Compound, Case, Functional, Remark, Barrier height from the separately adsorbed reactants [eV]
reaction Ru(EtCp)(dmpd)* + O* → Ru(dmpd)* + cyclo[C(CH2CH3)(O)CHCHCHCH]* on Ru(0001), "dmpd: 2,4-dimethylpentadienyl", r2SCAN+rVV10//rev-vdW-DF2, "the same calculation in rev-vdW-DF2 missed its lab check; an adsorbed state has a lower form, perhaps behind a barrier; a lower path, on which other bonds change too, may exist; a lower minimum lies just before the saddle; only an estimate, as no saddle converged", 2.69